formula & symmetry & system & observed & method & remark & result \\
\hline
MnFe2Si & Fm-3m & - & - & MS-PBEl & - & density of states within about 0.4 eV of the Fermi level 0.718 states/eV per atom; spin polarisation near the Fermi level 98.27 %; largest spin moment on one atom 2.598 μB \\
ordered GaP$_{0.75}$As$_{0.25}$ & Cmc2$_{1}$ & - & GaP0.75As0.25 (alloy, F-43m): band gap = 2.12 eV (300 K, indirect, single-crystal epitaxial film, optical measurement) & HSE06 & - & computed widest gap near the Fermi level 1.890 eV; computed gap between filled and empty levels 1.890 eV \\
InAl$_{2}$PAs$_{2}$ & P3m1 & neutral missing Al atom (site 3 of 4), 48 atoms per supercell & - & r2SCAN & doubtful: the moment doesn't fit the electron count, so bands are partly filled on this k-mesh & net spin moment of the cell 2.111 μB; largest spin moment on one atom 0.328 μB \\
BaPtZn & P6$_{3}$/mmc & neutral missing Ba atom (site 2 of 2), 36-atom supercell, referenced to the pure elements & - & r2SCAN & - & formation energy 2.88 eV \\
Ca2NbPt3Ge4 & C222 & Al substituting for Ge (site 3 of 3), 1 in 12 & - & HSE06 & - & density of states within about 0.4 eV of the Fermi level 0.364 states/eV per atom \\
YZr$_{4}$Ru$_{5}$ & P4/mmm & (110) surface, 4.6 Å thin film & - & r2SCAN+SOC & - & density of states within about 0.2 eV of the Fermi level 0.767 states/eV per atom \\
Sc$_{3}$CoAl$_{3}$Sn$_{2}$ & P-62m & - & - & r2SCAN & - & volume 19.0 Å³/atom \\
Hf$_{4}$CuGaC$_{2}$ & P-6m2 & Cu-site Li, 1 in every 4 substituted & - & PBEsol & - & density of states within about 0.4 eV of the Fermi level 0.509 states/eV per atom \\
Ir$_{2}$NiO$_{6}$ & P4$_{2}$/mnm & (001) surface, 4.6 Å thin film & - & HSE06 & doubtful: it includes the strain energy of another functional's geometry & surface energy 2.91 J/m2 \\
Ba$_{5}$Ca & Amm2 & (010) surface, 8.5 Å thin film & - & HSE06 & - & work function 2.37 eV \\
Ca$_{4}$IrCu & C2/c & neutral missing Cu atom, 24 atoms per supercell & - & r2SCAN+SOC & - & density of states within about 0.4 eV of the Fermi level 0.559 states/eV per atom \\
Y$_{5}$ScPt$_{6}$ & C2/m & neutral missing Pt atom (next to 6 Pt, 1 Sc and 7 Y), 24 atoms per supercell & - & r2SCAN & - & mean outward shift of the defect site's first shell of neighbours -0.020 Å; largest shift of a host atom 0.103 Å \\
SrYAgSTe$_{2}$ & Cmcm & (010) surface, 21.4 Å thin film & - & HISS & - & computed band gap 2.00 eV \\
Mg$_{6}$CoSn$_{2}$ & P-62m & neutral Sn interstitial, 27 atoms per supercell & - & HSE06 & - & density of states within about 0.4 eV of the Fermi level 0.251 states/eV per atom; spin polarisation near the Fermi level 4.75 %; net spin moment of the cell 2.345 μB; largest spin moment on one atom 1.397 μB \\
Ti$_{2}$VSe$_{6}$ & C2/m & - & - & LDA & - & computed band gap 0.00 eV \\
Ti9InGa2N3 & P-3m1 & - & - & PBEsol & doubtful: the cell and its end members may not have kept one structure & energy of mixing from Ti3InN and Ti3GaN in the Pm-3m structure 3.682 meV/atom \\